{"formula": "trigonal TiTa6Nb2", "sg": "P-3m1", "case": "(10-10) face, t_film = 8.0 Å", "xc": "BEEF-vdW", "work function φ [eV]": 4.14}
{"formula": "Au6Ag5In", "case": "thin (001)-oriented layer, film thickness ca. 12 Å, Miller indices {110} in the underlying tetragonal lattice, Hg substitution at the outermost Au positions", "xc": "DFT-HSE06", "remark": "doubtful", "work function φ [eV]": 4.18}